Simulation summary

Calculations on Ti$_{2}$WZn [#225] with PET-OMat-S (machine-learned potential) (remark: without LO-TO splitting) yield a highest Γ-point phonon frequency of 238 cm^-1.

With DFT (PBEsol), we obtain for aluminum monotelluride [#225] (+1.5% uniaxial deformation along [001]) (remark: without LO-TO splitting) a highest Γ-point phonon frequency of 160 cm^-1.

Calculations on Hf$_{2}$Ru [#164] with DFT (PBEsol) (remark: without LO-TO splitting) yield a highest Γ-point phonon frequency of 174 cm^-1.

Calculations on AuGaS$_{2}$ [#166] with DFT (PBEsol) (remark: without LO-TO splitting) yield a highest Γ-point phonon frequency of 442 cm^-1.

With DFT (PBEsol), we obtain for CaNiPb [#129] (remark: without LO-TO splitting) a highest Γ-point phonon frequency of 180 cm^-1.

With HSEsol, we obtain for HfCu2 [P6/mmm] (remark: without LO-TO splitting) a highest Γ-point phonon frequency of 235 cm^-1.

With PET-OMAD-S+D3(BJ) (machine-learned potential), we obtain for carbon subsulfide [#64] (at 2 GPa) (remark: doubtful: it relaxed to a cell whose proportions differ from the given one's by over 8%; without LO-TO splitting) a highest Γ-point phonon frequency of 2170 cm^-1.

With DFT (PBEsol), we obtain for NaCaYF$_{6}$ [#143] (remark: without LO-TO splitting) a highest Γ-point phonon frequency of 424 cm^-1.

With hybrid DFT (HSE06), we obtain for Li$_{2}$BaZrO$_{4}$ [#121] (remark: without LO-TO splitting) a highest Γ-point phonon frequency of 688 cm^-1.

With PET-OMat-S (machine-learned potential), we obtain for AgHg$_{2}$Cu$_{3}$ [#164] (remark: without LO-TO splitting) a highest Γ-point phonon frequency of 151 cm^-1.

With DFT (PBEsol), we obtain for IrGe$_{2}$ [#58] (remark: without LO-TO splitting) a highest Γ-point phonon frequency of 270 cm^-1.

With DFT (PBEsol), we obtain for LiCdSb [P63mc] (remark: without LO-TO splitting) a highest Γ-point phonon frequency of 221 cm^-1.

With DFT (PBEsol), we obtain for open-framework silicon (Si24) (-0.8% uniaxial deformation along [010]) (remark: without LO-TO splitting) a highest Γ-point phonon frequency of 535 cm^-1. Experiment gives unstrained Si (Fd-3m) a highest zone-centre phonon of 520 cm⁻¹ (Raman scattering).

With DFT (PBEsol), we obtain for Pd2Tl3 [P-3m1] (-2.4% biaxial strain in the (10-10) plane) (remark: without LO-TO splitting) a highest Γ-point phonon frequency of 176 cm^-1.

Calculations on ZrGe [Cmcm] (-1.5% biaxial strain in the (001) plane) with hybrid DFT (HSE06) (remark: without LO-TO splitting) yield a highest Γ-point phonon frequency of 261 cm^-1.

Calculations on Si$_{2}$Sb$_{2}$TeSe$_{5}$ [#1] (at 3 GPa) with r²SCAN+D3(BJ) (remark: without LO-TO splitting) yield a highest Γ-point phonon frequency of 545 cm^-1.